First-principles data

With HSE06, we obtain for Bi2TlF7 in P21/c, monoclinic a computed band gap of 5.48 eV.

Calculations on GaV3O8 in Cm with r2SCAN+U yield a formation energy of -2.33 eV/atom.